## ordered Sc0.4In0.4Al0.1Ga0.1N in Pm, No. 6
HSEsol results
calculated Eg (direct): 2.948 eV